r2SCAN run on Ti5Nb2N7 (C2/m) finished: density of states within about 0.4 eV of the Fermi level = 0.426 states/eV per atom